DFT results

Calculations on the reaction HfCl4 → HfCl3* + Cl* at a full inhibitor layer of methanesulfonic acid (bound by MeSO3H → CH3SO3* + ½ H2; 5.7 per nm²), less one molecule per cell, on clean Ru(0001) (in-plane cell area 1.57 nm²) with optB88-vdW//r2SCAN+rVV10 (remark: not checked against measurements; a product has no bond to the surface, and might desorb; includes a rearrangement of the surface; the inhibitors move aside, over an unknown barrier) yield a reaction energy (from the separated reactants to the adsorbed products) of -1.37 eV.
Calculations on the dissociation of adsorbed AlF$_3$ into adsorbed AlF$_2$ and F on Mo(111) with RPBE//rev-vdW-DF2 (remark: this method puts whole depositions too far uphill) yield a reaction energy (each species adsorbed separately) of 0.44 eV.